Formula; Space group; Case; Functional; Remark; Formation energy [eV per atom]; measured
tetragonal silicon(IV) oxide; I4/mmm; -; r²SCAN; -; -3.04; SiO2 (phase not stated): formation enthalpy -908.3 kJ/mol (298 K)
AlBSb2; R3m; -; DFT-LDA; -; 0.29; -
orthorhombic KLaTi2O6; Amm2; -; GGA-PBEsol; -; -3.19; -
orthorhombic Hf3NbO8; Amm2; -; SCAN; doubtful: it includes the strain energy of another functional's geometry; -3.51; -
cubic titanium(IV) carbide; -; -; MACE-MPA-0 (machine-learned potential); -; -0.88; formation enthalpy -44.1 kcal/mol (298 K)
TaNbN2; Amm2; Amm2 order with 58% unlike pairs; GGA-PBEsol; -; -1.37; -
ScInO3; R-3; -; MACE-MPA-0 (machine-learned potential); -; -2.61; -
rhombohedral MgScGaO4; R3m; -; WC; doubtful: it includes the strain energy of another functional's geometry; -2.89; -
orthorhombic Pb2YInSe5; Cmc21; -; WC; doubtful: it includes the strain energy of another functional's geometry; -0.90; -
CuAl; Pm-3m; -; GGA-PBEsol; -; -0.16; CuAl (C2/m): formation enthalpy -9.8 kcal/mol (298 K)
trigonal PdNiCo2Sn4; P-3m1; -; SevenNet-l3i5 (machine-learned potential); -; -0.18; -
trigonal Pb2Hg3Zn3S8; P3m1; -; GGA-PBE; -; -0.38; -